At the PBEsol level, cubic MgSr in Pm-3m, No. 221 (remark: without LO-TO splitting) shows a top optical phonon of 171 cm-1.

According to PET-OMat-S (machine-learned potential), tetragonal AlScLa2O6 in P4/mmm, No. 123 (remark: without LO-TO splitting) has a top optical phonon of 725 cm-1.

At the PET-OMat-S (machine-learned potential) level, monoclinic V2TiHfSi4 in Pm, No. 6 (remark: without LO-TO splitting) shows a top optical phonon of 452 cm-1.

According to r2SCAN+rVV10, an atomically thin sheet of AgBP2S6 (remark: without LO-TO splitting) has a top optical phonon of 665 cm-1.

At the SevenNet-l3i5 (machine-learned potential) level, hexagonal FeCuP in P-62m, No. 189 (remark: without LO-TO splitting) shows a top optical phonon of 448 cm-1.

At the SevenNet-0 (machine-learned potential) level, NaBiO2 in R-3m (remark: without LO-TO splitting) shows a top optical phonon of 392 cm-1.

According to PBEsol, tetragonal GaAlP2 in P-4m2, No. 115 (remark: without LO-TO splitting) has a top optical phonon of 434 cm-1.

According to SevenNet-0 (machine-learned potential), orthorhombic Fe2PbOS2 in Pmmn, No. 59 (remark: doubtful: it relaxed to a cell whose proportions differ from the given one's by over 8%; without LO-TO splitting) has a top optical phonon of 505 cm-1.

At the optB88-vdW level, Janus SnSSe (remark: without LO-TO splitting) shows a top optical phonon of 288 cm-1.

According to GFN1-xTB (tight binding), fluorite-type CoSi2 in Fm-3m, No. 225 (pressure: 3 GPa) (remark: without LO-TO splitting) has a top optical phonon of 352 cm-1.

At the MEAM (force field) level, L12 Ni3Pt in Pm-3m, No. 221 (pressure: 4 GPa) (remark: without LO-TO splitting) shows a top optical phonon of 289 cm-1.

According to PBE, tetragonal TiGeO4 in P-42_1m, No. 113 (cell parameters taken from SnGeO4) (remark: without LO-TO splitting) has a top optical phonon of 684 cm-1.